When LaTiAlGe2 (I-4m2) is calculated with r2SCAN meta-GGA, the formation enthalpy is -0.7 eV per atom.